Computed values

Calculations on CdIn4Sb4S (No. 8) with LDA yield a calculated gap between the highest occupied and lowest unoccupied levels of 0.000 eV.